We ran r2SCAN meta-GGA on the O-site N dopant in low-density a-InGaZnO$_{4}$ (5.53 g/cc) (at an O site originally bonded to Ga at 1.81 Å, Ga at 1.90 Å, In at 2.14 Å) (remark: a learned potential made the glass; not checked against measurements, and a related check on crystals missed; a single hole may be bound too weakly; one site in one model) and found that its transition level below conduction band (+1/0) is 1.35 eV, its transition level below conduction band (0/-1) is 0.26 eV, its transition level above valence band (+1/0) is 0.01 eV and its transition level above valence band (0/-1) is 1.10 eV.